DFT results

Stillinger-Weber (force field) predicts that ZnHgS2 (space group P-4m2) has a HgS–ZnS mixing energy (F-43m endmembers as reference) of 15.76 meV per atom.